O2 adsorbed on Ru(0001) precovered with 1.9 (MeCp) per nm², 1.59 nm² cell by rev-vdW-DF2 (remark: an adsorbed state may be short-lived) -> shortest bond from adsorbate O to surface Ru 1.97 Å, O-O bond length within the adsorbate 1.46 Å